Simulation summary

Formula & Symmetry & System & Functional & Computed bandgap energy [eV] \\
\hline
RuPb2 & P42/mnm, No. 136 & (100) facet, d_slab = 6.7 Å & DFT (PBEsol) & 0.0 \\